Calculated properties

rhombohedral scandium(III) sulfide (R-3, no. 148) / r²SCAN / Sc 3d orbital occupancy per atom 1.6 / S 3p orbital occupancy per atom 4.8 / barycentre of the filled part of the S 3p band referenced to the valence band edge E_v -2.14 eV